Sc4SiTe3 [P63/mmc], element: Te | r2SCAN+rVV10, harmonic | square root of the one-axis MSD of tellurium atoms at 298 K from vdW-corrected r²SCAN: 0.0827 Å
KNaPtTe2 [Cmc21] | r2SCAN+rVV10, harmonic | square root of the one-axis MSD of tellurium atoms at 298 K from vdW-corrected r²SCAN: 0.1206 Å
Pb2TeSe [R-3m] | r2SCAN+rVV10, harmonic | square root of the one-axis MSD of tellurium atoms at 298 K from vdW-corrected r²SCAN: 0.1045 Å